We ran rev-vdW-DF2 on the As_{Si} defect (next to 2 Al, 2 Si and 8 Ti) in AlTi4Si3 (space group I4/mmm, no. 139) (site fraction 1/12) and found that its near-Fermi-level density of states (DOS, window half-width ≈ 0.4 eV) is 0.619 states/eV per atom.
We ran DFT-r2SCAN on Li substituting for Ag in Pt2ZnAg (space group P4/mmm) (1 in 8) and found that its near-Fermi-level density of states (DOS, window half-width ≈ 0.4 eV) is 0.385 states/eV per atom.
When Fe5Co2Ni3 (space group P4/mmm) is calculated with AM05, the near-Fermi-level density of states (DOS, window half-width ≈ 0.4 eV) is 1.132 states/eV per atom, the spin polarisation near the Fermi level is -15.30 % and the largest local magnetic moment (spin contribution) is 2.561 Bohr magnetons.
We ran DFT-PBEsol on Ni2PdZrSi4 (space group Pm, no. 6) and found that its near-Fermi-level density of states (DOS, window half-width ≈ 0.4 eV) is 0.423 states/eV per atom.
We ran DFT-PBE on the Hf_{Zr} defect in Zr2CN (space group R-3m, no. 166) (25% Hf doping) and found that its near-Fermi-level density of states (DOS, window half-width ≈ 0.4 eV) is 0.248 states/eV per atom.
When Ca2Cu6P5 (space group I4/mmm) is calculated with AM05, the near-Fermi-level density of states (DOS, window half-width ≈ 0.4 eV) is 0.196 states/eV per atom.
When the Nb_{Ta} defect in C15 Co2Ta (space group Fd-3m, no. 227) (site fraction 1/8) is calculated with rSCAN, the near-Fermi-level density of states (DOS, window half-width ≈ 0.4 eV) is 1.000 states/eV per atom, the spin polarisation near the Fermi level is 0.69 % and the largest local magnetic moment (spin contribution) is 1.413 Bohr magnetons.
When the Vac_{Ag}⁰ defect in AgRbCs2F6 (space group Fm-3m, no. 225) (supercell size: 40 atoms) is calculated with DFT-PBEsol (remark: doubtful: the average over energy may be far from the value at the Fermi level itself, and can even change the other way), the near-Fermi-level density of states (DOS, window half-width ≈ 0.4 eV) is 0.652 states/eV per atom.